DFT results

| crystal | symmetry | system | functional | remark | result |
|---|---|---|---|---|---|
| InGaZnO4 (indium gallium zinc oxide) | P2/m | vacancy–N defect pair (VIn–NO), Ga and Zn ordered in rows, charge 0, spin 1, on the In site with 6 O at a mean 2.19 Å and the O site with 1 Ga and 3 In at a mean 2.15 Å, about C1 symmetry, nucleus: In with 5 O at 2.09 to 2.26 Å and 1 N at 2.45 Å, 2.45 Å from the atom with the most spin | PBEsol on HSE06 geometries | the isotropic part lacks core polarization | ¹¹⁵In isotropic hyperfine constant 203 MHz; axial component of the ¹¹⁵In hyperfine tensor, (A∥ − a_iso)/2 11.1 MHz |
| the aqueous equilibrium [Zr(OH)4(H2O)2] + NH2OH ⇌ [Zr(NH2O)(OH)3(H2O)2] + H2O | - | ligand, in any protonation state: hydroxylamine | ωB97M-V/SMD//B3LYP-D4 with no outer waters | not checked against measurements, and ωB97M-V/SMD's mean absolute error on binding constants is 8.1 log units | log K value for the reaction at 25 °C 1.4; standard Gibbs free energy of reaction at 25 °C -8.1 kJ/mol |
| gas-phase reaction SF5 → SF4 + F | - | - | ωB97M(2)//PBE0-D3(BJ) | not checked against measurements | DH_298 (bond dissociation enthalpy) 154.8 kJ/mol |
| bulk InAs (F-43m) in which 1.56% of the arsenic sites are occupied by bismuth (impurity density 2.8×10²⁰ cm⁻³) | - | periodically repeated neutral impurity, at the pure host's r2SCAN+rVV10 lattice constants, SOC not included | r²SCAN | the same calculation in HSE06 missed its lab check | calculated doping-induced change in the separation of the host-like conduction and valence band edges -0.027 eV |
| polar orthorhombic (Pca21) Hf0.5Zr0.5O2 with Ga on 6.25% of the cation sites and compensating vacancies on 1.56% of the O sites | - | (001) film, 0% biaxial strain, Hf15Zr15Ga2O63 SQS cell, homogeneous polarization switching via Pbcm with O crossing the cation planes | GGA-PBEsol | not checked against measurements | polarisation switching barrier 144.0 meV per formula unit; energy of the polarization-reversed state with respect to the starting state, for a fixed dopant arrangement 6.5 meV per formula unit; P_s = ΔP/2 along the c axis 70.4 μC/cm2 |
| amorphous TiO2 with 4.1 OH per nm² | - | reaction [C4H12NSi]* + Ru(tmm)(CO)3 → [C4H12NSi]Ru(tmm)(CO)2* + CO (Ru(tmm)(CO)3 = tricarbonyl(trimethylenemethane)ruthenium) at a full inhibitor layer of bis(dimethylamino)dimethylsilane (bound by SiMe2(NMe2)2 + H* → SiC4H12N* + C2H7N; 2.0 per nm²), less one molecule per cell,, 1.46 nm² cell | r2SCAN+rVV10 | not checked against measurements; an unconfirmed saddle; one patch of a glass that a learned potential made | transition-state energy relative to the separated reactants 1.50 eV; activation barrier relative to the adsorbed state 2.29 eV |
| gaseous HONO | - | name: nitrous acid | binary-encounter-Bethe (BEB) theory on Hartree-Fock orbitals with an ωB97M-V threshold | not checked against measurements | electron-impact TICS at 12 eV 0.0245 Å²; electron-impact TICS at 15 eV 0.217 Å²; electron-impact TICS at 20 eV 0.759 Å²; electron-impact TICS at 30 eV 2.08 Å²; electron-impact TICS at 50 eV 3.55 Å²; electron-impact TICS at 70 eV 4.15 Å² |
| HfO2 | Pca21 | vacancy of Hf, net spin 1 μB at charge -1 and 0 μB at charge -2 | r²SCAN | such values missed their lab check | emission linewidth at 0 K for electron capture by the -1 charge state 0.59 eV |